Task: estimate the DFT (PBEsol) result for TlHoS₂ (R3̄m) (remark: not the ground state).
Answer: near-Fermi-level density of states (DOS, window half-width ≈ 0.2 eV) 1.403 states/eV per atom, Fermi-surface average of v_F 0.357 10⁵ m/s, spin polarization P close to the Fermi level -95.88 % and largest local magnetic moment (spin contribution) 3.786 Bohr magnetons

Q: What does HSEsol give for the (100) surface of Rb3O4F (I4/mmm) (6.1 Å film)?
A: The near-Fermi-level density of states (DOS, window half-width ≈ 0.2 eV) is 0.504 states/eV per atom.

Q: What does r2SCAN meta-GGA give for AlZn₂SrSi (I4mm)?
A: The near-Fermi-level density of states (DOS, window half-width ≈ 0.2 eV) is 0.220 states/eV per atom.

Q: What does HSE06 hybrid DFT give for AuCo₂Hf₂ (P4/mbm)?
A: The near-Fermi-level density of states (DOS, window half-width ≈ 0.2 eV) is 0.588 states/eV per atom.

Task: estimate the HSEsol result for Hf4GeC2P (P-6m2).
Answer: near-Fermi-level density of states (DOS, window half-width ≈ 0.2 eV) 0.252 states/eV per atom

Task: estimate the r2SCAN meta-GGA result for a (100) thin film of ZnCaBa (thickness ≈ 14 Å, indices referred to the ordered cell, Sr substituted for the outermost Ca).
Answer: near-Fermi-level density of states (DOS, window half-width ≈ 0.2 eV) 0.938 states/eV per atom

Q: What does rMS-RPBEl give for a (101) film of FeAu4 (about 8 Å thick ({551} on the underlying cubic axes), with Hg for the outermost Au)?
A: The near-Fermi-level density of states (DOS, window half-width ≈ 0.2 eV) is 0.477 states/eV per atom, the spin polarization P close to the Fermi level is -31.94 % and the largest local magnetic moment (spin contribution) is 3.110 Bohr magnetons.

Q: What does DFT (PBEsol) give for the (010) surface plane of AlNiPt₂Co₂ (C2/m) (film 7.4 angstroms in thickness)?
A: The near-Fermi-level density of states (DOS, window half-width ≈ 0.2 eV) is 1.161 states/eV per atom, the spin polarization P close to the Fermi level is -57.50 % and the largest local magnetic moment (spin contribution) is 1.754 Bohr magnetons.

Q: What does DFT-LDA give for the (100) surface plane of BiNi (Cmcm) (film 5.5 angstroms in thickness) (remark: doubtful)?
A: The near-Fermi-level density of states (DOS, window half-width ≈ 0.2 eV) is 0.572 states/eV per atom.

Q: What does BLYP give for the (100) surface plane of PdRh₂ (I4/mmm) (film 5.4 angstroms in thickness)?
A: The near-Fermi-level density of states (DOS, window half-width ≈ 0.2 eV) is 2.136 states/eV per atom.

Q: What does DFT (PBEsol) give for the (100) surface plane of GaAg₂Ca (Pnma) (film 11.6 angstroms in thickness) (remark: doubtful)?
A: The near-Fermi-level density of states (DOS, window half-width ≈ 0.2 eV) is 0.397 states/eV per atom.

Task: estimate the HSE06 hybrid DFT result for a (110) thin film of AlCuPtMn (thickness ~11 Å, Ga replacing the outermost Al atoms).
Answer: near-Fermi-level density of states (DOS, window half-width ≈ 0.2 eV) 0.323 states/eV per atom, spin polarization P close to the Fermi level -14.90 % and largest local magnetic moment (spin contribution) 4.422 Bohr magnetons